According to r²SCAN+U+rVV10, Ruddlesden–Popper Ti$_3$Sr$_4$O$_{10}$ has a volumetric mass density of 5.09 g/cm^3 and a formation energy with respect to competing phases of -1 meV/atom.
At the r²SCAN+rVV10 level, BiZnCs (P4/nmm) shows a volumetric mass density of 6.51 g/cm^3, a formation energy with respect to competing phases of 30 meV/atom, a cohesive energy E$_c$ of 2.02 eV per atom and a DOS at the Fermi level of 0.15 per eV per atom.
At the DFT-r2SCAN level, La2GeSi2 (Cmcm) shows a volumetric mass density of 5.65 g/cm^3, a formation energy with respect to competing phases of 16 meV/atom, a cohesive energy E$_c$ of 5.01 eV per atom and a DOS at the Fermi level of 0.49 per eV per atom.
At the DFT-r2SCAN level, Ag$_2$O$_3$ (Fdd2) shows a volumetric mass density of 7.00 g/cm^3, a formation energy with respect to competing phases of 86 meV/atom and a cohesive energy E$_c$ of 2.90 eV per atom. Experimentally, it has a density of 7.084 g/cm³.
At the DFT-r2SCAN level, HgNiTh (Cmcm) shows a volumetric mass density of 12.53 g/cm^3, a formation energy with respect to competing phases of -46 meV/atom, a cohesive energy E$_c$ of 4.12 eV per atom and a DOS at the Fermi level of 0.54 per eV per atom.
At the DFT-r2SCAN level, Fe5Ga (Cmmm) shows a volumetric mass density of 7.99 g/cm^3, a formation energy with respect to competing phases of 23 meV/atom, a cohesive energy E$_c$ of 4.43 eV per atom and a DOS at the Fermi level of 0.52 per eV per atom.
According to DFT-r2SCAN, W3Ge4 (I4/mmm) has a volumetric mass density of 13.20 g/cm^3, a formation energy with respect to competing phases of 120 meV/atom, a cohesive energy E$_c$ of 5.51 eV per atom and a DOS at the Fermi level of 0.19 per eV per atom.
At the r²SCAN+rVV10 level, Au$_3$AsSe$_4$ (Pmn2$_1$) shows a volumetric mass density of 7.77 g/cm^3, a formation energy with respect to competing phases of 145 meV/atom and a cohesive energy E$_c$ of 3.09 eV per atom.
According to DFT-r2SCAN, MnNiAs (Pnma) has a volumetric mass density of 7.53 g/cm^3, a formation energy with respect to competing phases of 17 meV/atom, a cohesive energy E$_c$ of 3.98 eV per atom and a DOS at the Fermi level of 0.24 per eV per atom.
At the DFT-r2SCAN level, LaAu3Si2 (P6/mmm) shows a volumetric mass density of 11.11 g/cm^3, a formation energy with respect to competing phases of 246 meV/atom, a cohesive energy E$_c$ of 4.26 eV per atom and a DOS at the Fermi level of 0.33 per eV per atom.
According to DFT-r2SCAN, B2 RhMn has a volumetric mass density of 9.45 g/cm^3, a formation energy with respect to competing phases of -90 meV/atom and a DOS at the Fermi level of 0.79 per eV per atom.
According to DFT-r2SCAN, zircon-type VPrO$_4$ has a volumetric mass density of 4.77 g/cm^3 and a formation energy with respect to competing phases of -255 meV/atom. In experiments on VPrO4 (I41/amd), the density is 4820 kg/m³, or 4.82 g/cm³.
At the DFT-r2SCAN level, Rh$_3$Ca$_2$Ge (R-3m) shows a volumetric mass density of 7.27 g/cm^3, a formation energy with respect to competing phases of -32 meV/atom, a cohesive energy E$_c$ of 4.74 eV per atom and a DOS at the Fermi level of 0.48 per eV per atom.
According to vdW-DF-cx, IrTe$_2$ (P-3m1) has a volumetric mass density of 10.32 g/cm^3, a formation energy with respect to competing phases of 27 meV/atom and a DOS at the Fermi level of 0.58 per eV per atom. Experiment gives it a density of 10.3 g/cm³ (X-ray density).
At the r²SCAN+rVV10 level, Ta$_2$InBiO$_8$ (P-1) shows a volumetric mass density of 8.93 g/cm^3, a formation energy with respect to competing phases of 27 meV/atom and a cohesive energy E$_c$ of 6.28 eV per atom.
According to DFT-r2SCAN, Cd$_2$BaO$_3$ (Imm2) has a volumetric mass density of 7.08 g/cm^3, a formation energy with respect to competing phases of 20 meV/atom and a cohesive energy E$_c$ of 3.89 eV per atom.